Compound, Case, Functional, Remark, ¹⁷O isotropic hyperfine coupling constant [MHz], ¹⁷O HFC tensor principal value of least magnitude [MHz], Principal value of A(¹⁷O) with the second-largest magnitude [MHz], ¹⁷O hyperfine principal value (largest in magnitude) [MHz]
amorphous InGaZnO4 of low density (5.53 g/cm³), "O atom (neighbours Zn at 1.88 Å (which has 4 O), In at 2.06 Å (5 O), In at 2.13 Å (6 O); 3.4 Å from the defect) at an O vacancy (charge +1; the missing O was bonded to 2 In and 1 Ga; nearest metals Ga at 1.3 Å, In at 1.9 Å, In at 2.7 Å, Ga at 3.3 Å and Zn at 3.6 Å)", HSE06 on r2SCAN geometries, not checked against measurements; a learned potential made the glass; this form is never the stable one in HSE06, -30.5, -20.5, -20.7, -50.4